First-principles data

Q: What does r²SCAN+rVV10 give for a surface In atom (bonded to 5 O, and to Cl of the adsorbate; 0.9 Å below the adsorbate-free surface's top heavy atom; one of 2 alike) beside reacted BCl3 (split into BCl2 (on O) and Cl (on In)) on bare (111) slab of bixbyite-phase In2O3 (0.56 nm⁻² coverage) (remark: other products may be lower)?
A: The d_min(In–O) is 2.11 Å, the longest In–O bond length is 2.38 Å and the In(surface)-Cl(adsorbate) bond distance is 2.64 Å.